Simulation summary

compound & space group & method & result \\
\hline
RhPt$_{2}$Ga$_{2}$ & P$\bar{3}$m1 & HSE06 & volume 15.4 Å³/atom \\
Zn4S3Se & P-4m2 & r²SCAN & calculated band gap 2.39 eV \\